[r2SCAN-D4/SMD//B3LYP-D4] aqueous Si-Si bond oxidation reaction Si(SiH3)(OH)2-SiH3 + Br2 (cluster model of silicon), oxidation in a single elementary step, 1 molar etchant, 3 more waters included explicitly (remark: this method missed its lab check): G(reactant complex) − G(separated reactants) at 25 °C = 17.8 kJ/mol, free-energy barrier relative to infinitely separated reactants, 2 Si-Br bonds form, Si-Si breaks, Br-Br breaks, 25 °C = 32.7 kJ/mol, ΔG_PC relative to isolated reactants (T = 25 °C) = -327.5 kJ/mol
[HSE06 ΔSCF on r2SCAN+rVV10 geometries] NH2- and H-passivated Si(100)-2×1 (one of each per dimer, NH2 lining one side of the row and H the other), C atom (bonded to 3 H and C; one of 3 alike) of intact adsorbed AlEt3, coverage 0.85 × 10¹⁴ cm⁻² (remark: not checked against measurements): C 1s XPS chemical shift vs. C bonded to 3 H and one C in gaseous triethylaluminium = -1.82 eV
[HSE06] HfSiO4 (I41/amd), Y on Hf's site next to interstitial H, charge -1, spin 1/2, about C1 symmetry (remark: this charge is never the stable one): integrated spin density summed over all H sites = 0.60 electrons, integrated spin density summed over all Hf sites = 0.02 electrons, integrated spin density summed over all O sites = 0.38 electrons, integrated spin density summed over all Si sites = 0.00 electrons, integrated spin density summed over all Y sites = 0.00 electrons
[rev-vdW-DF2] clean AlN(10-10) surface, ordered monolayer of the phosphonic acid C4H11O3P (R-PO(OH)2 → RPO3H* + H*, R = butyl, H* on a surface anion), 2-molecule cell, 2.59 molecules/nm² (remark: protons moved, so the layer isn't quite the equation's product): tail gauche bond count = 0 per cell, average number of molecule–surface bonds = 2 per molecule, average length of the bonds between the molecule's oxygen and surface aluminum = 1.77 Å
[PBEsol ΔSCF on r2SCAN+rVV10 geometries] adsorbate-free In2O3(111) in the bixbyite structure, Ti atom (in Cl3Ti; bonded to 3 Cl, and to 3 O of the surface) of reacted TiCl4 (split into Cl3Ti (on In and O) and Cl (on In)), coverage 0.56 × 10¹⁴ cm⁻² (remark: its lab check passed, but had no case like this; its calibration, in a metal, may not carry over; other products may be lower; less sure, as electrons probably drifted into a level that the hole pulls down; less sure for a transition metal in a compound): Ti 2p3/2 binding energy (referenced to the vacuum level of the adsorbate-free surface, calibrated to one measured line) = 462.62 eV
[HSE06] zinc blende SiGe, complex of a H interstitial defect and a Si vacancy, atomically ordered alloy, net magnetization 0 μB/cell (q = +1), 1 μB/cell (q = 0) (remark: such values missed their lab check): ΔE_rel at q = +1, initial geometry q = 0 = 0.12 eV, Huang–Rhys factor on the q = +1 potential energy surface, starting from the q = 0 structure = 9.7, ħω_eff, charge state q = +1, along the +1/0 configuration coordinate = 13 meV, ΔE_rel at q = 0, initial geometry q = +1 = 0.14 eV, Huang–Rhys factor on the q = 0 potential energy surface, starting from the q = +1 structure = 11, ħω_eff, charge state q = 0, along the +1/0 configuration coordinate = 13 meV
[HSE06-D3(BJ) on r2SCAN+rVV10 geometries] bilayer of α-In2Se3-type In2S3 (fourfold side up) on α-In2Se3-type In2S3 (fourfold side down) midway between AbBcA BaCcB and AbBcA CbAaC stacking, P_⊥ = 4 GPa, sites bottom → top, anions uppercase (remark: not checked against measurements; a layer's own planes slip at some shifts, so it may keep its form only by symmetry; sensitive to the layer spacing, which this method didn't relax): energy (enthalpy) relative to AbBcA BaCcB stacking = 73.89 meV per unit cell
[rev-vdW-DF2] Si_ad on the (110) face of Nb, 1.6 Si/nm², most stable site (remark: this method missed its lab check on pure metals): energy of Si(s) → adsorbed Si, negative if exothermic = -0.42 eV
[HSE06] rutile GeO2 (P42/mnm), Al on Ge's site next to Sb on Ge's site, in its lowest form at each charge (remark: not checked against measurements): hydrostatic strain-induced shift in formation energy for charge state q = 0 at ΔV/V = -1.5% = 131 meV, hydrostatic strain-induced shift in formation energy for charge state q = 0 at ΔV/V = +1.5% = -125 meV, change in defect formation energy at -2% biaxial strain in the (001) plane for charge state 0 = 205 meV, change in defect formation energy at +2% biaxial strain in the (001) plane for charge state 0 = -153 meV, ΔE_f (q = 0) at -1% strain under uniaxial stress along [100] = 24 meV, ΔE_f (q = 0) at +1% strain under uniaxial stress along [100] = -25 meV
[RPBE on r2SCAN geometries] NbN (P-6m2), Sb diffusion by exchange with a vacancy, Nb-substitutional, in a pair with V_Nb, rich limits at Δμ_i = 0 or zero vacancy formation energy, whichever is reached first, without other compounds (remark: the same calculation in r2SCAN missed its lab check; diffusion in real samples may be far faster): activation energy of diffusion with equilibrium vacancies, Nb-rich = 5.64 eV, activation energy of diffusion with equilibrium vacancies, N-rich = 3.73 eV
[r2SCAN+rVV10 on rescaled rev-vdW-DF2 geometries] single I dopant replacing a host atom 0.3 Å under the Ru(10-11) surface, iodine relaxes away from the ideal site (remark: the same calculation in rev-vdW-DF2 missed its lab check on pure metals): ΔE for host + HI(g) → host with I replacing one Ru + ½ H2(g) + Ru(s) = -1.45 eV, segregation energy E_seg with respect to the same type of site at a depth of 4.4 Å (negative if this site is favoured) = -5.24 eV
[r2SCAN] GaN (F-43m), (111)[1-10] shear loading, all other σ_ij = 0: minimum phonon frequency over q-points commensurate with a small supercell at a shear strain of 35% (excluding acoustic modes at Γ, imaginary given as negative) = 2.31 THz
[one-shot HSE06 on r2SCAN+rVV10 orbitals and geometries] free-standing (101)-oriented anatase TiO2 film (I41/amd, 6 cation layers thick), bare 2×1 supercell of 39 Å² with 1 Ce substituting for Ti, dopants in cation layer 2 from the surface (remark: not checked against measurements; one-shot gaps come out too wide in this compound; the k-mesh can miss a band edge): electron affinity of the surface near the dopants = 3.79 eV, electron affinity of the far surface = 3.80 eV, theoretical band gap (counting any surface states) = 4.59 eV
[RPBE on r2SCAN geometries] interstitial Bi in amorphous W4N, relaxed from the largest voids, site-averaged (remark: not checked against measurements; a learned potential made the glass; the glass settled further at some sites): E_sol vs. bulk Bi = 3.26 eV
[HSE06] polar orthorhombic (Pca21) ZrO2 with Tm on 6.25% of the cation sites and compensating vacancies on 1.56% of the O sites, stress-free, one quasi-random Zr30Tm2O63 cell: direction-averaged clamped-strain static permittivity = 24.9, static relative permittivity ε_r along the long axis a at constant strain = 20.8, ε_22(0), electronic plus ionic, at fixed strain = 26.2, low-frequency dielectric constant along [001], the polar axis, at constant strain = 27.7
[r2SCAN+rVV10] amorphous As2Se3, reaction As-Se + H2 → As-H + H-Se of one molecule with one As-Se bond, at one 2.45 Å bond picked as typical, with the attacked As bonded to 3 Se, and the leaving Se to 2 As at an angle of 85° to the bond, with the molecule beside it, before it reacts (remark: a learned potential made the glass): interatomic distance from the attacked As center to the leaving-group Se = 2.44 Å, As···H separation of the attacked centre and the guest molecule's attacking atom = 3.92 Å, distance between the attacking H of the molecule and the transferred H = 0.76 Å, internuclear distance r from the migrating H to the leaving-group Se = 2.47 Å
[transition-state theory on r2SCAN+rVV10] hydrogenated amorphous SiCN with 21 atomic percent hydrogen (simulated as Si46N32C26H28), reaction Si-C + HCl → Si-Cl + H-C of one molecule with one Si-C bond, at one 1.96 Å bond picked for a low transition state and as typical, with the attacked Si bonded to 2 N and 2 C, and the leaving C to 1 H and 3 Si at angles of 106°, 114° and 120° to the bond (remark: not checked against measurements; the glass is a bond-switching model; this glass's gap and easiest reactions may be those of defects; may be several orders of magnitude too high; no tunnelling or back reaction): base-10 logarithm of the unimolecular rate constant in s⁻¹ for reaction of the pre-reactive complex at 25 °C = -3.3, reaction rate per bond at 25 °C in equilibrium with a gas reservoir at 1 bar (log10 of the value in s⁻¹) = -3.3
[r2SCAN with semicore states] In-Zn-O in the amorphous phase (In:Zn at. ratio 1:2), In atom (bonded to 5 O at 2.06 to 2.31 Å), defect-free, melt-quenched sample 5 (remark: such values missed their lab check, which had only other elements; a learned potential made the glass; the sign means little, as η is near 1): C_Q (e²qQ/h) of ¹¹⁵In = 251 MHz
[transition-state theory with Eckart tunneling on ωB97M-V//ωB97X-D3(BJ)] reaction of GeH2(OH)2 with H2O to form GeH(OH)3 and H2 in the gas phase (remark: this method missed its lab check on rates): log10 of the per-collision reaction probability at 100 °C in the high-pressure limit = -25.0, log10 of the per-collision reaction probability at 200 °C in the high-pressure limit = -20.8, log10 of the per-collision reaction probability at 300 °C in the high-pressure limit = -18.0, log10 of the per-collision reaction probability at 400 °C in the high-pressure limit = -16.0
[r2SCAN+rVV10] β-Si3N4(0001) with 6.0 NH2/nm² and 6.0 NH/nm², band of the antisymmetric Si-N stretch of N bonded to Hf and two Si (one mode per cell) at the reacting site before the step N-H* + N-HfCl3* → (N)2HfCl2* + HCl (earlier: HfCl4 binds at N-H and loses Cl as HCl), 1.5 nm² per periodic cell: ⟨d⟩ of the stretching bonds = 1.704 Å, longitudinal Cartesian force constant between the bonded atoms = 19.1 eV/Å², fraction of the band's vibrational character from the assigned motion = 66 %
[PBEsol on HSE06 geometries] MgO, complex of a Mg vacancy and a Ti substitutional on Mg, charge -1, spin 1/2, about Cs symmetry, nucleus: Ti with 6 O at 1.95 to 2.17 Å, part of the defect and with the most spin: local spin population from Voronoi analysis = 0.855 electrons
[r2SCAN+rVV10] amorphous-phase La2Si2O7, reaction Si-O + HCl → Si-Cl + H-O of one molecule with one Si-O bond, at one 1.63 Å bond picked for a low product, with the attacked Si bonded to 4 O, and the leaving O to 1 Si and 3 La at angles of 86°, 89° and 155° to the bond (remark: this method missed its lab check on reaction energies; a learned potential made the glass; other bonds change too; the search is unsure in glasses with a metal; the molecule falls apart with no barrier; includes a lasting rearrangement of the glass): ΔG_rxn (25 °C, each gas at 1 bar) = 0.49 eV, ΔG_rxn (400 °C, each gas at 1 bar) = 1.04 eV, ΔG_rxn (900 °C, each gas at 1 bar) = 1.73 eV
[optB88-vdW on rev-vdW-DF2 geometries] bare Ni(111), ordered monolayer of the alcohol C8H18O (R-OH → RO* + ½ H2, R = octyl) (remark: not checked against measurements; a small difference, which magnifies errors): ΔE per added molecule (3.85 → 4.81 molecules/nm², ΔE < 0 favorable) = -1.4 eV, ΔE per added molecule (4.81 → 5.50 molecules/nm², ΔE < 0 favorable) = -0.3 eV
[HSE06] O interstitial in the interfacial region of amorphous Al2O3 on the (-201) surface of β-Ga2O3, 0.7 Å into the β-Ga2O3 from interface 1, bonded to 1 Al + 1 Ga + 1 O at charge +1, bonded to 3 Al at charge -2 (remark: one site in one model; this method missed its lab check): vertical level above valence band of β-Ga2O3 (charge +1 to 0) = 3.13 eV, E(q = 0, geometry of q = +1) − E(q = 0, relaxed geometry) = 1.84 eV, ΔQ between the relaxed geometries of charge states +1 and 0 = 3.0 amu^½ Å